Computed values

Compound; Space group; Functional; Calculated bandgap energy [eV]
Li2UO4; C2/m, no. 12; HSE06; 3.95
Ba3Nb8O21; P63/mcm, no. 193; r2SCAN; 0.00